MgNbCuNi (F-43m)
functional: rMS-RPBEl
ΔEf: 0.0 eV atom⁻¹